Simulation summary

CdMnSe2 (R-3m), +1.5% [0001] uniaxial strain; GGA-PBE; mean transverse strain: -0.491 %
NbCo2Pt (P4/mmm), -2% [110] uniaxial strain; GGA-PBEsol; mean transverse strain: 0.553 %
SrCaTi2O6 (I-42m), -1% uniaxial strain along [110]; r²SCAN; mean transverse strain: 0.242 %
Ta2Si3C5 (P3m1), -0.75% [0001] uniaxial strain; GGA-PBE; mean transverse strain: 0.183 %
Ba3SrNb2O9 (P6_3/mmc), +1.5% [1-100] uniaxial strain; GGA-PBEsol; mean transverse strain: -0.446 %
L10 TiGa (P4/mmm), -2.4% [001] uniaxial strain; GGA-PBE; mean transverse strain: 0.857 %
TiSiC2 (P6_3mc), +3% [0001] uniaxial strain; GGA-PBE; mean transverse strain: -0.578 %
Ga6AlP2As5 (R3m), +2% uniaxial strain along [0001]; r²SCAN; mean transverse strain: -0.333 %